Calculated properties

formula  space group  functional  remark  result
SnIn$_{2}$Pt$_{4}$Ca  R-3m  PET-OMat-S (machine-learned potential)  doubtful: it relaxed to a cell whose proportions differ from the given one's by over 8%  formation energy -0.54 eV/atom
ZrLuSi$_{2}$  Amm2  PET-OMat-S (machine-learned potential)  without LO-TO splitting  highest zone-center phonon frequency 358 cm-1
MnAl2  P4/mmm  r²SCAN  -  bulk modulus 90 GPa
Fe$_{9}$Se$_{8}$  Fm-3m  SevenNet-l3i5 (machine-learned potential)  without LO-TO splitting  highest zone-center phonon frequency 225 cm-1